Simulation summary

r²SCAN+rVV10 gives the surface formed by adsorbing HBr on bare GaN(10-10) at an areal density of 6.1 nm⁻² (lateral cell area of 0.99 nm²) (remark: from a provisional projection) a mean Br-Ga ICOHP for added Br bonded to 1 Ga of -6.45 eV and an average Br–Ga ICOBI of added Br atoms coordinated to 1 Ga of 0.91.